YbHgF4 [I41/amd]; GGA-PBE; E_form -2.7 eV atom⁻¹
Sc4Be3Ge4 [C2/m]; r²SCAN; E_form -0.6 eV atom⁻¹
PbLuCuS3 [Cmcm]; r2SCAN+rVV10; E_form -1.3 eV atom⁻¹
TlBa2TaO6 [Fm-3m]; r2SCAN+rVV10; E_form -2.7 eV atom⁻¹
Cr5VS8 [F-43m]; r²SCAN; E_form -1.0 eV atom⁻¹
Pd2PbSn3 [P-4m2]; r²SCAN; E_form -0.3 eV atom⁻¹
Mn2Br3Cl [P21]; r2SCAN+U+rVV10; E_form -1.3 eV atom⁻¹
Ba2CdTeO6 [R-3]; GGA-PBE; E_form -1.9 eV atom⁻¹
CsVOS2 [C2/m]; GGA-PBE; E_form -1.4 eV atom⁻¹
Cr2O3F [Amm2]; r2SCAN+U+rVV10; E_form -2.4 eV atom⁻¹
cubic BaFeO3; GGA-PBE; E_form -1.9 eV atom⁻¹
Li2Al [Cmcm]; GGA-PBE; E_form -0.2 eV atom⁻¹